PBEsol predicts that a 2D sheet of TiSSe (on the lattice of MoSSe) has an average nearest-neighbour interatomic distance of 2.400 Å, a thickness between the outermost atoms of 3.207 Å and an average distance from the Ti site to its 6 nearest neighbors of 2.429 Å.